According to r2SCAN, Zr on In's site in zinc-blende InAs (F-43m) (charge +1) has a shortest Zr–As distance around Zr (×4) of 2.62 angstrom.